Calculated properties

We ran r2SCAN ΔSCF on r2SCAN+rVV10 geometries on a Cl atom (bonded to Si of the surface; one of 2 alike) of reacted PCl3 (split into P (on Co and Si), 2 × Cl (on Si) and Cl (on Co and Si)) on bare CoSi2(111) slab whose topmost trilayer is Si–Co–Si (θ = 0.91 nm⁻²) (remark: not checked against measurements; other products may be lower) and found that its Cl 2p3/2 binding energy shift relative to Cl bonded to P in gas-phase PCl3 (work function of the adsorbate-free surface added) is -2.76 eV, its Cl 2p3/2 BE shift, initial-state part (adsorbate-free surface WF added, reference: Cl bonded to P in gas-phase PCl3) is -0.38 eV and its electronic relaxation part of the work-function-corrected chlorine 2p3/2 XPS shift vs. Cl attached to P in PCl3 vapour (Φ of the adsorbate-free surface added) is -2.38 eV. We ran PBEsol on r2SCAN geometries on Be on W's site in amorphous W36Si14N50 (mean over sites) (remark: not checked against measurements; a learned potential made the glass) and found that its E_sub (vs. bulk Be and bulk W) is -0.79 eV. We ran TASK on a V_O–2H complex near the HfO2/Ge(001) interface (in amorphous HfO2, 0.4 Å from interface 1, where the upper (001) face of Ge meets HfO2) (remark: one site in one model; one charge is only metastable; the passivant doesn't stay bonded at the defect; includes a wider rearrangement of the stack; the same calculation in HSE06 missed its lab check) and found that its energy of the +2/+1 charge transition level above the valence-band maximum of germanium is 0.79 eV. We ran r²SCAN on the 31 non-hydroxyl O atoms (those within 4 Å of the defect) at an O vacancy with two H 4.2 and 7.2 Å away (charge +2; as one H on metal and a hydroxyl; the missing O was bonded to 3 Ga; the metals nearest to the vacant site are Ga at 1.9 Å, Ga at 2.2 Å, Ga at 2.3 Å, Ga at 3.0 Å and Ga at 3.0 Å) in amorphous In-Ga oxide (In:Ga = 1:5) (remark: not checked against measurements; a learned potential made the glass; without the cell's charged background, about 0.2 eV higher per unit of positive charge) and found that its initial-state ⟨E_B(defect) − E_B(no defect)⟩ for the O 1s level of the same atoms is 0.06 eV.